formula	space group	case	functional	remark	formation energy [eV atom⁻¹]	measured
TiCo6Si2Ge4	P-6m2, #187	-	PET-OMat-S (machine-learned potential)	-	-0.38	-
MoReS4	Cm, #8	isolated sheet, 1-layer slab	PET-OMat-S (machine-learned potential)	doubtful: it includes the strain energy of another functional's geometry	-0.63	-
fluorite-type CoSi2	Fm-3m	-	DFT-r2SCAN	-	-0.41	formation enthalpy -24.6 kcal/mol (298 K)
NiBr2	R-3m, #166	isolated sheet, 1-layer slab	DFT (LDA)	-	-0.64	-
Mg3Zn2CdTe6	Cm, #8	-	PET-OMat-S (machine-learned potential)	-	-0.67	-
CuSnO2	P4mm	-	MACE-MPA-0 (machine-learned potential)	doubtful: it includes the strain energy of another functional's geometry	-0.95	-
SiGe2N4	I-42d	-	MACE-MPA-0 (machine-learned potential)	-	-0.37	-
Ca2Si2AsP2Br3	Cm, #8	-	PET-OMat-S (machine-learned potential)	-	-0.71	-
ordered Ga0.5Al0.375In0.125N	R-3m, #166	-	PET-OMat-S+D3(BJ) (machine-learned potential)	-	-0.52	-
Ba2TiSnO6	Fm-3m	-	revTPSS	doubtful: it includes the strain energy of another functional's geometry	-2.75	-
ordered Sn0.5Ge0.25Si0.25	P3m1, #156	-	DFT-PBE	-	0.19	-
MgZn3Se4	P-43m	-	PET-MAD-S 1.6 (machine-learned potential)	-	-1.01	-
Pt3Se4Te2	P3m1, #156	isolated sheet, 1-layer slab	SevenNet-l3i5 (machine-learned potential)	doubtful: it includes the strain energy of another functional's geometry	-0.37	-
PtPdGeSi	Pmn21, #31	-	optB86b-vdW	doubtful: it includes the strain energy of another functional's geometry	-0.54	-
RuGeS	Pmn21, #31	-	DFT-PBE	-	-0.41	-
SnSi4C3Ge2	P3m1	-	DFT-PBEsol	-	0.38	-